First-principles data

| Formula | Space group | Case | experiment | Functional | Remark | Magnetic moment per atom [μB/atom] |
|---|---|---|---|---|---|---|
| Cr₂CN | R-3m | ferromagnetic order | - | r²SCAN | - | 1.13 |
| InVTe4 | P21/m | spins ferromagnetic | - | PBE+D3(BJ) | - | 0.23 |
| CoPd | C2/m | - | CoPd (phase not stated): saturation moment per atom 1.16 μB | r²SCAN | - | 1.18 |
| VNb₂TaO₈ | Pm | shear strain of +4.5% between the [010] and [100] directions | - | WC | - | 0.20 |
| RbKRhF₆ | F-43m | under uniaxial strain of -0.75% in the [001] direction | - | PBEsol | - | 0.11 |
| manganese phosphorus trisulfide (MnPS₃) | C2/m | under uniaxial strain of -1.5% in the [010] direction | - | LDA | - | 0.00 |
| Mn₂P₂S₃Se₃ | Cm | (001) in-plane biaxial strain of -1.5%, no out-of-plane cell relaxation | - | LDA | - | 0.00 |
| CrMn₃Te₄ | C2/m | - | - | LDA | - | 0.04 |
| K₃NaCrCl₆ | R-3m | at 8 GPa | - | HSE06 | - | 0.36 |
| ZrTi2CrC4 | C2/m | -0.5% biaxial strain in the (001) plane | - | PBEsol | - | 0.14 |
| FeYAsS | P4/nmm | collinear AFM, moments changing sign from one (001) plane to the next | - | PW91 | - | 0.00 |
| ScCoNiSi₃ | I4/mmm | - | - | PBE | - | 0.00 |
| CdMn₃Te₄ | P-3m1 | at 4.5 GPa | - | PBE | - | 0.60 |
| FeSb | P63/mmc | spins ferromagnetic | - | PBEsol | doubtful | 0.62 |
| HfZr₂TiS₈ | Pmm2 | - | - | PBE+U | - | 0.02 |
| Ba₂SrVO₅ | I4/mcm | - | - | PBE+U | - | 0.00 |